C6H6FeN3O2S [P-1, no. 2] was studied in r2SCAN+rVV10, where its nearest-neighbour C–H distance equals 1.08 Å, its nearest-neighbour O–N distance equals 1.16 Å, its nearest-neighbour C–N distance equals 1.33 Å, its nearest-neighbour Fe–N distance equals 1.63 Å and its nearest-neighbour C–S distance equals 1.81 Å. Within r²SCAN, TmAuIn [P-62m, no. 189] is found to have a nearest-neighbour Au–In distance of 2.80 Å and a nearest-neighbour Tm–Au distance of 3.04 Å. Within r²SCAN, FePd2Pt2 [I4/mmm, no. 139] is found to have a nearest-neighbour Fe–Pt distance of 2.65 Å and a first-neighbor distance r(Pd–Pd) of 2.74 Å. ScRhPdZn [F-43m, no. 216] was studied in r²SCAN, where its nearest-neighbour Rh–Zn distance equals 2.70 Å, its nearest-neighbour Sc–Pd distance equals 2.70 Å and its nearest-neighbour Sc–Rh distance equals 2.70 Å. Ti3BiN [Cmcm] was studied in r²SCAN, where its nearest-neighbour Ti–N distance equals 2.05 Å and its nearest-neighbour Ti–Bi distance equals 2.92 Å. Ti6MnSb2 [P-62m] was studied in r²SCAN, where its nearest-neighbour Ti–Mn distance equals 2.46 Å and its nearest-neighbour Ti–Sb distance equals 2.83 Å. C14H6CuN7 [C222_1, no. 20] was studied in r2SCAN+rVV10, where its nearest-neighbour C–H distance equals 1.09 Å, its nearest-neighbour C–N distance equals 1.15 Å, its first-neighbor distance r(C–C) equals 1.39 Å and its nearest-neighbour Cu–N distance equals 1.91 Å. Within r²SCAN, Ba2Pd7ZnP3 [I-4m2, no. 119] is found to have a nearest-neighbour Pd–P distance of 2.43 Å, a first-neighbor distance r(Pd–Pd) of 2.71 Å, a nearest-neighbour Pd–Zn distance of 2.71 Å and a nearest-neighbour Ba–P distance of 3.18 Å. SrTbCuSe3 [Cmcm] was studied in r²SCAN, where its nearest-neighbour Cu–Se distance equals 2.44 Å, its nearest-neighbour Tb–Se distance equals 2.86 Å and its nearest-neighbour Sr–Se distance equals 3.11 Å. AuGe5Te4 [Cm] was studied in r2SCAN+rVV10, where its nearest-neighbour Au–Ge distance equals 2.58 Å and its nearest-neighbour Ge–Te distance equals 2.76 Å. Within r2SCAN+U, FeSeO4 [Pnma] is found to have a nearest-neighbour Se–O distance of 1.64 Å and a nearest-neighbour Fe–O distance of 2.02 Å. Within r²SCAN, La3Ni2Al2 [Pbcm] is found to have a nearest-neighbour Ni–Al distance of 2.50 Å, a nearest-neighbour La–Ni distance of 2.77 Å and a nearest-neighbour La–Al distance of 3.06 Å.